Simulation summary

PBE+D3(BJ) run on beta-indium(II) selenide, sheet, 3L finished: average distance from each atom to its closest neighbor = 2.659 Å, thickness d from the bottommost to the topmost atom = 22.12 Å, mean interlayer spacing ⟨d⟩ = 8.372 Å
DFT-LDA run on KLaTi2O6 in P4/mmm, neutral O vacancy (site 3 of 3), 40-atom cell finished: average outward displacement of the defect's nearest neighbors = 0.219 Å, largest displacement of a host atom = 0.219 Å
DFT (PBE) run on NbNiSi in No. 216, (110)-oriented surface, 5.9 Å thick film finished: E_vac − EF = 4.59 eV
DFT (PBE) run on defect chalcopyrite zinc aluminum selenide finished: average ε∞ = 6.296, isotropically averaged refractive index n(λ → ∞) = 2.509, ne − no = 0.007